Calculated properties

PBE+D3(BJ) run on W₂Se₃Te in Imm2, No. 44, -3.6% biaxial strain in the (010) plane, other dimensions held finished: average distance from each atom to its closest neighbor = 2.546 Å, min. Se–1NN distance = 2.515 Å, maximum first-shell Se–neighbour separation r_max = 2.527 Å
DFT-PBEsol run on permingeatite (Cu₃SbSe₄), +3% biaxial strain in the (001) plane, other dimensions held finished: average distance from each atom to its closest neighbor = 2.457 Å, min. Se–1NN distance = 2.426 Å, maximum first-shell Se–neighbour separation r_max = 2.670 Å
DFT-PBE run on InAl7P5As3 in Cm, on the lattice of InGa7P5As3 finished: average distance from each atom to its closest neighbor = 2.414 Å, Al-site bond length averaged over the 4 nearest neighbours = 2.434 Å
DFT-r2SCAN run on GaTe, free-standing 2D crystal finished: average distance from each atom to its closest neighbor = 2.554 Å, thickness d from the bottommost to the topmost atom = 4.947 Å, lattice constant a = 4.088 Å, Te-site bond length averaged over the 3 nearest neighbours = 2.674 Å